Calculated properties

| compound | space group | case | theory | remark | m$_{h}$* (harmonic average over directions) [m_e] |
|---|---|---|---|---|---|
| Sn9Si3O16 | C222 | - | SCAN | doubtful | 1.695 |
| ordered Cd$_{0.5}$Mg$_{0.5}$Ga$_{2}$O$_{4}$ | #216 | +2% equibiaxial strain in (001), other strain components zero | DFT-PBEsol | doubtful | 1.011 |